First-principles data

With DFT-LDA, we obtain for a neutral Ni-on-Zn antisite in MgNi4Zn in F-43m (24-atom cell, from the pure elements) (remark: doubtful: it includes the strain energy of another functional's geometry) a defect formation energy of 0.9 eV.